According to r²SCAN, La2Bi2OS4F (space group P-4m2, #115) has a volume per atom of 22.1 Å3/atom.
According to r²SCAN, the La-Ag-Sn compound LaAgSn (space group P-6m2, #187) has a volume per atom of 26.8 Å3/atom.
At the r²SCAN+rVV10 level, K3YAc2Te6 (potassium yttrium actinium telluride) (space group C2/m, #12) shows a volume per atom of 38.9 Å3/atom.
At the r²SCAN level, the Sc-Mg-Zn compound Sc5MgZn4 (space group P4/mmm, #123) shows a volume per atom of 19.5 Å3/atom.
At the r²SCAN+rVV10 level, RbK2Ag3P2 (rubidium potassium silver phosphide) (space group R-3m, #166) shows a volume per atom of 26.2 Å3/atom.
At the r²SCAN level, LaRhGe3 (lanthanum rhodium germanide) (space group I4mm, #107) shows a volume per atom of 19.9 Å3/atom.
According to r²SCAN+rVV10, Rb2BaPbSb2 (space group Pmc21) has a volume per atom of 40.2 Å3/atom.
At the r²SCAN level, the Mg-Rh-Zn compound MgRhZn (space group Imma, #74) shows a volume per atom of 15.6 Å3/atom.
According to r²SCAN+U+rVV10, Cr3TeBr7 (space group P3m1, #156) has a volume per atom of 26.8 Å3/atom.
At the r²SCAN level, the Zr-Co-Ni compound Zr2CoNi (space group P2_1/m, #11) shows a volume per atom of 16.4 Å3/atom.
According to r²SCAN, the Zr-Ag-In compound Zr6AgIn5 (space group Cmmm, #65) has a volume per atom of 21.6 Å3/atom.
At the r²SCAN+rVV10 level, RbTl2YI6 (rubidium thallium yttrium iodide) (space group R3, #146) shows a volume per atom of 46.5 Å3/atom.
At the r²SCAN+rVV10 level, Ra4RhCl4 (radium rhodium chloride) (space group C2/m, #12) shows a volume per atom of 35.5 Å3/atom.
At the r²SCAN+rVV10 level, Rb2BaSnSe4 (rubidium barium tin selenide) (space group I-42m, #121) shows a volume per atom of 32.6 Å3/atom.
According to r²SCAN, the Zr-Ru-Zn compound ZrRuZn11 (space group C2/m, #12) has a volume per atom of 14.7 Å3/atom.
According to r²SCAN+rVV10, vacancy-ordered double perovskite Cs2HfBr6 (space group Fm-3m) has a volume per atom of 34.6 Å3/atom.